Simulation summary

NaAlH4 (P42/nmc) by PBEsol => mean electron mass 0.63 m_e
KLaSn2O6 (I-42m), -2.25% biaxial strain in the (001) plane by PBEsol (remark: doubtful) => hole mass (harmonic mean over directions) 1.400 m_e